DFT results

Na6(C2)(CN2)2 in Fmmm was studied in DFT-r2SCAN, where its magnetic moment per atom equals 0.0 Bohr magnetons per atom. PbCoCl4 in I-42d was studied in r2SCAN+U, where its magnetic moment per atom equals 0.0 Bohr magnetons per atom. NaH in P63/mmc was studied in DFT-PBE, where its magnetic moment per atom equals 0.0 Bohr magnetons per atom. Within r2SCAN+rVV10, CsHgBrCl2 in P4/mmm is found to have a magnetic moment per atom of 0.0 Bohr magnetons per atom. Within r2SCAN+rVV10, Tl3SbTeSe2 in P212121 is found to have a magnetic moment per atom of 0.0 Bohr magnetons per atom. Rb2MnI4 in P21/m was studied in r2SCAN+U (remark: the magnetic order is undecided), where its magnetic moment per atom equals 0.0 Bohr magnetons per atom. Ba2AuP in I41/amd was studied in DFT-r2SCAN, where its magnetic moment per atom equals 0.0 Bohr magnetons per atom. rosiaite (PbSb2O6) was studied in HSEsol, where its magnetic moment per atom equals 0.0 Bohr magnetons per atom. Within r2SCANh, PbSO3 in P21/m is found to have a magnetic moment per atom of 0.0 Bohr magnetons per atom. Cd2Mn5Fe2S10 in P1 was studied in r2SCAN+rVV10, where its magnetic moment per atom equals 0.0 Bohr magnetons per atom. Within r2SCAN0, Fr2KYCl6 in P-3m1 is found to have a magnetic moment per atom of 0.0 Bohr magnetons per atom. Within r2SCAN+U, SrLaNiFeO6 in R3 is found to have a magnetic moment per atom of 0.5 Bohr magnetons per atom. Within r2SCAN+U, Sr2NiO2Cl2 in I4/mmm is found to have a magnetic moment per atom of 0.0 Bohr magnetons per atom. B2PN in I-42d was studied in r2SCANh, where its magnetic moment per atom equals 0.0 Bohr magnetons per atom. (Se5S3)(Br2)2 in Cm was studied in r2SCAN+D4, where its magnetic moment per atom equals 0.0 Bohr magnetons per atom. LiCo3FeS5 in P1 was studied in r2SCANh, where its magnetic moment per atom equals 0.1 Bohr magnetons per atom.